Formula	Space group	Case	Theory	Remark	Result
a single Sb adatom at a close-packed step of Au(100)	-	-	RPBE	the same calculation in r2SCAN+rVV10 missed its lab check on barriers	upper-terrace diffusion barrier (hopping) 0.832 eV; diffusion barrier for hopping along the lower step edge 0.392 eV; step-descent barrier by hopping, from the upper step edge 1.014 eV; ΔE$_{ES}$ for the hopping mechanism, E$_{TS}$(descent) − E$_{TS}$(terrace) 0.108 eV; exchange barrier for interlayer transport down the step, measured from the upper-edge site 0.817 eV; saddle-point energy for step descent by exchange relative to the terrace-diffusion saddle point -0.088 eV
an O vacancy in amorphous In-Zn oxide (In:Zn = 1:1)	-	-	HISS	a learned potential made the glass; not checked against measurements; only 8 of 28 sites gave a value; in r2SCAN it would probably ionise first at most sites; a larger cell would probably lower r2SCAN's barrier at most sites	σ$_{sites}$ of the minimum single-hop vacancy hopping barrier, q = 0 0.38 eV
amorphous In-Ga-Zn oxide (In:Ga:Zn = 2:3:1)	-	In atom (with a share of the trapped electrons; neighbours O at 2.19, 2.19, 2.32 and 2.42 Å; nearest metal Ga at 2.59 Å; 1.88 Å from the defect) at an O vacancy (charge 0; the missing O was bonded to 2 In, 1 Ga and 1 Zn; nearest metals In at 1.9 Å, Ga at 2.2 Å, Zn at 2.4 Å, In at 2.8 Å and Ga at 3.5 Å)	LAK on r²SCAN geometries	such values missed their lab check, which had only other elements; a learned potential made the glass; the sign means little, as η is near 1	¹¹⁵In nuclear quadrupole coupling constant (C_Q) -234 MHz; quadrupolar asymmetry parameter η$_Q$ 0.91
SiHI$_2$* → SiI$_2$* + H* on the Si/Ti-terminated C54-TiSi$_2$(131) surface (lattice parameters a < b < c)	-	-	harmonic transition-state theory on RPBE//rev-vdW-DF2	a lower path, on which other bonds change too, may exist	log₁₀ of the forward rate constant k$_f$ (s⁻¹) at 200 °C 2.8; log₁₀ of the forward rate constant k$_f$ (s⁻¹) at 300 °C 4.6; log₁₀ of the forward rate constant k$_f$ (s⁻¹) at 400 °C 6.0; log10 of the reverse rate constant in s⁻¹ at 300 °C, per site at unit coverages 7.6
adsorbate-free Ge(100) with tilted dimers in a p(2×2) arrangement	-	band of the umbrella of CH3 bonded to Si (3 modes per cell) at the reacting site after the step SiMe3(NMe2) → SiMe3* + NMe2*, 1.3 nm² surface cell	r²SCAN+rVV10	the product may have lower forms	lowest harmonic frequency in the band 1246 cm-1; ω$_{harm}$ (highest mode of the band) 1269 cm-1
HfO2	Pca21	Sc on Hf's site next to Ta on Hf's site, charge -1, spin 1/2, about C1 symmetry, nucleus: Sc with 7 O at 2.12 to 2.34 Å, part of the defect, 3.67 Å from the atom with the most spin	DD-PBE0 on HSE06 geometries	not checked against measurements; the electron may be partly the host's own	scandium-45 quadrupole coupling constant (QCC) 10.9 MHz
sandwich of non-crystalline Al$_2$O$_3$ between TaN(001) slabs (oxygen content raised by 4.8 atoms per nm²)	-	N atom (bonded to 4 Ta at 2.06 to 2.38 Å and 1 La at 2.48 Å; bonded to the added La; in the electrode's outer plane) at La on Ta's site (0.8 Å outside the electrode's outer plane) in a stack	PBEsol ΔSCF on r²SCAN geometries	atoms' shifts narrowly missed their lab check; one small model of the interface; the stack has a lower, rebuilt form; includes a wider rearrangement of the stack; atoms move off their sites	N 1s XPS peak position in binding energy (E$_F$ = 0, calibrated to one measured peak) 397.24 eV; ΔBE of N 1s (reference: mean line inside the electrode, defect absent) -1.19 eV; N 1s binding energy shift due to initial-state effects, relative to the line averaged over the electrode interior before the defect is introduced -1.23 eV; N 1s CLS, final-state part (ref. electrode interior mean, no defect) 0.04 eV
hexagonal La2O3	P-3m1	interstitial Br, in the lowest form on its migration path	DFT-HSE06	not checked against measurements	ΔV$_{rel}$ (q = -1, E$_F$ = E$_V$) 45.2 Å3; defect relaxation volume in charge state -1 at E$_F$ = E$_{CBM}$ 44.3 Å3
reaction Cu(hfac)2* → Cu(hfac)* + hfac* on Al/Cu-terminated θ-CuAl2(101)	-	hfac: hexafluoroacetylacetonate	rev-vdW-DF2	this method missed its lab check; a bond is so stretched that an adsorbate may be little more than its pieces; the program warned about an electronic state; it probably has a faster way to split; no saddle was found on the path; further bonds break past the saddle; the top lies below the separated reactants or products	barrier along the proposed path, relative to the adsorbed reactant -0.04 eV
H loss from adsorbed NH$_3$ to give NH$_2$* and H* on Mo(321) after preadsorption of 2.4 C5H5 per nm²	-	supercell area of 1.67 nm²	harmonic transition-state theory on rev-vdW-DF2	this method missed its lab check on clean surfaces' barriers; the layer has a lower arrangement that the search missed	log₁₀ of the forward rate constant k$_f$ (s⁻¹) at 200 °C 7.3; log₁₀ of the forward rate constant k$_f$ (s⁻¹) at 300 °C 8.2; log₁₀ of the forward rate constant k$_f$ (s⁻¹) at 400 °C 8.9
hexagonal GaN	-	Mg$_{Ga}$-Li$_{Ga}$ pair, charge -1, spin 1, about Cs symmetry, nucleus: Mg with 4 N at 2.02 to 2.05 Å, part of the defect, 2.04 Å from the atom with the most spin	PBEsol on HSE06 geometries	the isotropic part lacks core polarization	isotropic part of the ²⁵Mg hyperfine tensor 1.69 MHz; b(²⁵Mg) = (A∥ − a)/2 -0.31 MHz
zinc-blende SiGe	-	v$_{Si}$-P$_{Si}$ pair, alloy with ordered site occupancy, spin-only moment 2 μ_B at charge state -1, 1 μ_B at charge state -2	HISS	the same atoms are lower as another defect; the spin is unsure; such values missed their lab check	Franck–Condon energy E$_{FC}$ in final charge state -1, from the ground-state geometry of initial charge state -2 0.23 eV; Huang–Rhys factor S for relaxation in charge state -1 from the geometry of charge state -2 18; effective phonon energy ħΩ in charge state -1, along the -1/-2 configuration coordinate 13 meV; Franck–Condon energy E$_{FC}$ in final charge state -2, from the ground-state geometry of initial charge state -1 0.19 eV; Huang–Rhys factor S for relaxation in charge state -2 from the geometry of charge state -1 16; effective phonon energy ħΩ in charge state -2, along the -1/-2 configuration coordinate 12 meV
rhombohedral BaTiO$_3$	-	Nb$_{Ti}$ defect	DFT-HSE06	a further charge may be stable; this method missed its lab check	maximum stable charge state 1 e; minimum stable charge state 0.00 e
bare NiSi(010), in the setting Pnma, whose b is the shortest axis	-	intact adsorbed TaF5, coverage 0.89 per nm²	r²SCAN on r²SCAN+rVV10 geometries	the thin slab distorts; the surface is metastable, as it has a lower form; partly dissociated, with a bond stretched by over 18%; at best metastable, as a reacted form is lower	electron work function (EWF) with adsorbate 5.20 eV
amorphous SiO$_2$ slab bearing 4.1 OH per square nanometer of surface	-	gain peak (mostly the N-C stretch of CH3 bonded to N; the lower in wavenumber of 2 such) in the infrared difference spectrum (after less before, reacting groups only, field normal to the surface, 20 cm-1 line width) of the step O-H* + Hf(NEtMe)4 → O-Hf(NEtMe)3* + HNEtMe, 1.5 nm² surface cell	r²SCAN+rVV10	such values missed their lab check in r2SCAN+rVV10; one small patch, and a learned potential made the glass; the product may have lower forms	band position (harmonic approximation) 1123 cm-1
amorphous In-Ga-Zn oxide (In:Ga:Zn = 1:1:4)	-	O atom (neighbours Zn at 1.99 Å (which has 4 O), In at 2.14 Å (6 O), In at 2.21 Å (5 O), In at 2.44 Å (6 O); 2.55 Å from the defect) at an O vacancy holding one H (charge -1; as H on metal; the missing O was bonded to 1 In and 2 Zn; nearest metals Zn at 1.6 Å, Zn at 1.8 Å, In at 1.8 Å, In at 2.8 Å and Zn at 2.8 Å)	LAK on r²SCAN geometries	such values missed their lab check; a learned potential made the glass; metals trap two of the electrons, and in HSE06 such forms are almost never as stable as charge +1	¹⁷O NMR quadrupolar coupling parameter C_Q 1.30 MHz; quadrupolar asymmetry parameter η$_Q$ 0.46
Cl-terminated Si(111) (one Cl per top-layer Si atom)	-	O atom (in C4H10AlO; bonded to C and Al) of reacted AlMe2(OiPr) (split into C4H10AlClO (with Cl from the slab, with no bond to the surface) and CH3 (on Si)), areal coverage of 0.87 per square nanometer	PBEsol ΔSCF on r²SCAN+rVV10 geometries	not checked against measurements; other products may be lower	O 1s binding energy shift relative to O bonded to C and Al in gas-phase AlMe2(OiPr) -0.51 eV
zinc-blende InP	F-43m	O on P's site next to P on In's site, charge +1, C3v symmetry, local vibrational mode: the 3rd highest of 7 found about its light atoms	RPBE at r²SCAN's lattice	further local modes may be missing	harmonic mode frequency ω (64-site supercell, Brillouin zone sampled at one point) 373 cm-1
diamond(100)-(2×1), with one H on each dimer atom, after replacing 4.0 H per nm² by F	-	removal of one surface atom as CF(g), 1.01 nm² supercell	RPBE//r²SCAN+rVV10	not checked against measurements; an upper bound	removal energy at the easiest site found, with any ligands taken from the surface 8.29 eV
splitting of surface-bound SiH$_3$CH$_3$ into adsorbed SiH$_2$CH$_3$ and one hydrogen adatom on the silicon-terminated (10-12) face of NbSi$_2$ precovered with 6.5 bromine atoms per square nanometer	-	supercell area of 1.53 nm²	rev-vdW-DF2	this method missed its lab check on clean surfaces' barriers; the surface itself rearranges; it binds differently on the clean surface	ΔΔE_TS (covered − clean, each vs. gas phase) 1.19 eV
CH$_3$NC(CH$_3$)O* → CH$_3$CNCH$_3$* + O* on Cu(111)	-	-	rev-vdW-DF2	-	TS C···O distance (bond cleavage) 1.91 Å; modulus of the imaginary harmonic frequency of the transition structure on a rigid slab 360 cm-1; q$_{ads}$(TS), net Bader charge -0.93 e; zero-point energy contribution to the forward activation barrier -0.08 eV
β-Ga$_2$O$_3$	-	In$_{Ga}$-Hf$_{Ga}$ pair, charge state +1, at the Ga site coordinated by 6 O at 1.94–2.07 Å	DFT-r2SCAN	such values missed their lab check, which had only other elements	initial-state ΔBE(Ga 2p) vs. defect-free crystal (single atom at r = 2.7 Å from defect center) 0.48 eV; initial-state ΔBE(Ga 2p) vs. defect-free crystal (single atom at r = 2.8 Å from defect center) 0.39 eV; initial-state Ga 2p core-level binding-energy shift relative to the perfect crystal (single atom 4.1 Å from the defect center, lower value of the 2 inequivalent sites at that distance) 0.24 eV; initial-state Ga 2p core-level binding energy shift relative to the pristine crystal for an atom 4.1 Å from the defect center (higher value of 2 inequivalent site types at that distance) 0.46 eV; initial-state ΔBE(Ga 2p) vs. defect-free crystal (single atom at r = 4.2 Å from defect center) 0.47 eV; initial-state ΔBE(Ga 2p) vs. defect-free crystal (single atom at r = 4.8 Å from defect center) 0.44 eV
reaction [Sb(OH)$_6$]⁻ + C$_2$H$_5$NO$_2$ ⇌ [Sb(C$_2$H$_4$NO$_2$)(OH)$_5$]⁻ + H$_2$O in aqueous solution	-	ligand, in any protonation state: glycinate	r²SCAN-D4/SMD//B3LYP-D4 with no outer waters	not checked against measurements, and ωB97M-V/SMD's mean absolute error on binding constants is 9.3 log units	log K at 25 °C -1.9
Rh	Fm-3m, #225	Al_Rh + H_i defect complex, 108-site cell, d$_{pair}$ = 3.30 Å, 3 host neighbors in common, CN(H–Rh) = 6	DFT-r2SCAN	-	minimum H-Rh distance 1.94 Å